Computed values

[rev-vdW-DF2 with spin-orbit coupling] 5-layer stack of WS2 in AbA CaC AbA CaC AcA stacking, sites labeled bottom to top, uppercase for anions and lowercase for cations (remark: not checked against measurements): mean on-site electrostatic potential of layer 2 with respect to that of layer 1 (layers labeled from the bottom) = 68.0 mV, mean on-site electrostatic potential of layer 3 with respect to that of layer 2 (layers labeled from the bottom) = -59.2 mV, mean on-site electrostatic potential of layer 4 with respect to that of layer 3 (layers labeled from the bottom) = 59.0 mV, mean on-site electrostatic potential of layer 5 with respect to that of layer 4 (layers labeled from the bottom) = -8.3 mV